Simulation summary

- amorphous indium-gallium oxide (1:2 In:Ga), O atom (bonded to 1 In and 2 Ga; 3.32 Å from the defect) at an O vacancy (charge 0; the missing O was bonded to 1 In and 2 Ga; nearest metals Ga at 1.6 Å, In at 1.7 Å, Ga at 1.9 Å, Ga at 3.0 Å and Ga at 3.4 Å): DFT-r2SCAN (remark: not checked against measurements; a learned potential made the glass; with the core hole its sign may differ) initial-state O 1s binding-energy shift (relative to its element's mean in the defect-free film) 0.22 eV, initial-state O 1s binding-energy shift (relative to the same atom without the defect) -0.10 eV
- amorphous indium-zinc oxide (1:3 In:Zn), O atom (bonded to 2 In and 1 Zn; 3.81 Å from the defect) at interstitial H (charge -1; as a hydroxyl; nearest metals Zn at 2.3 Å, Zn at 2.4 Å, Zn at 2.4 Å, In at 2.7 Å and Zn at 2.8 Å): DFT-r2SCAN (remark: not checked against measurements; a learned potential made the glass; it may ionize in a larger cell; metals trap two of the electrons, and in HSE06 such forms are almost never as stable as charge +1; includes a lasting rearrangement of the glass; without the cell's charged background, about 0.2 eV higher per unit of positive charge; with the core hole its sign may differ) initial-state O 1s binding-energy shift (relative to its element's mean in the defect-free film) -0.01 eV, initial-state O 1s binding-energy shift (relative to the same atom without the defect) -0.04 eV
- a-In–Ga–Zn–O with cation ratio In:Ga:Zn = 2:1:3, O atom (bonded to 1 In, 1 Ga and 2 Zn; 3.11 Å from the defect) at interstitial H (charge -1; as H on metal; nearest metals Ga at 1.6 Å, In at 1.9 Å, Zn at 2.7 Å, Zn at 3.0 Å and Ga at 3.2 Å): DFT-r2SCAN (remark: not checked against measurements; a learned potential made the glass; usually not the lowest form at this charge; without the cell's charged background, about 0.2 eV higher per unit of positive charge; with the core hole its sign may differ) initial-state O 1s binding-energy shift (relative to its element's mean in the defect-free film) 0.07 eV, initial-state O 1s binding-energy shift (relative to the same atom without the defect) -0.25 eV
- a-In–Ga–Zn–O with cation ratio In:Ga:Zn = 2:3:1, O atom (bonded to 3 Ga; 3.60 Å from the defect) at interstitial H (charge -1; as a hydroxyl; nearest metals In at 2.3 Å, Ga at 2.5 Å, Ga at 2.6 Å, Ga at 2.7 Å and Zn at 3.0 Å): DFT-r2SCAN (remark: not checked against measurements; a learned potential made the glass; metals trap two of the electrons, and in HSE06 such forms are almost never as stable as charge +1; includes a lasting rearrangement of the glass; without the cell's charged background, about 0.2 eV higher per unit of positive charge; with the core hole its sign may differ) initial-state O 1s binding-energy shift (relative to its element's mean in the defect-free film) -0.17 eV, initial-state O 1s binding-energy shift (relative to the same atom without the defect) -0.35 eV
- a-In–Ga–Zn–O with cation ratio In:Ga:Zn = 3:1:1, O atom (bonded to 4 In; 3.54 Å from the defect) at an O vacancy (charge 0; the missing O was bonded to 4 In; nearest metals In at 1.8 Å, In at 2.1 Å, In at 2.4 Å, In at 2.6 Å and In at 3.8 Å): DFT-r2SCAN (remark: not checked against measurements; a learned potential made the glass; with the core hole its sign may differ) initial-state O 1s binding-energy shift (relative to its element's mean in the defect-free film) 0.39 eV, initial-state O 1s binding-energy shift (relative to the same atom without the defect) -0.03 eV
- amorphous In$_{2}$O$_{3}$ (a-In$_{2}$O$_{3}$), O atom (bonded to 4 In; 3.93 Å from the defect) at interstitial H (charge -1; as H on metal; nearest metals In at 1.9 Å, In at 2.0 Å, In at 2.8 Å, In at 3.0 Å and In at 3.3 Å): DFT-r2SCAN (remark: not checked against measurements; a learned potential made the glass; usually not the lowest form at this charge; without the cell's charged background, about 0.2 eV higher per unit of positive charge; with the core hole its sign may differ) initial-state O 1s binding-energy shift (relative to its element's mean in the defect-free film) 0.44 eV, initial-state O 1s binding-energy shift (relative to the same atom without the defect) 0.09 eV
- amorphous In-Ga-Zn oxide (In:Ga:Zn = 1:3:6), O atom (bonded to 1 Ga and 3 Zn; 3.06 Å from the defect) at interstitial H (charge -1; as a hydroxyl; nearest metals Zn at 2.3 Å, Zn at 2.3 Å, Zn at 2.6 Å, Zn at 2.7 Å and In at 2.8 Å): DFT-r2SCAN (remark: not checked against measurements; a learned potential made the glass; metals trap two of the electrons, and in HSE06 such forms are almost never as stable as charge +1; without the cell's charged background, about 0.2 eV higher per unit of positive charge; with the core hole its sign may differ) initial-state O 1s binding-energy shift (relative to its element's mean in the defect-free film) 0.48 eV, initial-state O 1s binding-energy shift (relative to the same atom without the defect) 0.02 eV
- amorphous In-Zn oxide (In:Zn = 2:1), O atom (bonded to 4 In; 3.44 Å from the defect) at an O vacancy holding one H (charge -1; as H on metal; the missing O was bonded to 4 In; nearest metals In at 1.7 Å, In at 2.4 Å, In at 2.5 Å, In at 2.5 Å and Zn at 2.8 Å): DFT-r2SCAN (remark: not checked against measurements; a learned potential made the glass; it may ionize in a larger cell; metals trap two of the electrons, and in HSE06 such forms are almost never as stable as charge +1; includes a lasting rearrangement of the glass; without the cell's charged background, about 0.2 eV higher per unit of positive charge; with the core hole its sign may differ) initial-state O 1s binding-energy shift (relative to its element's mean in the defect-free film) -0.35 eV, initial-state O 1s binding-energy shift (relative to the same atom without the defect) 0.04 eV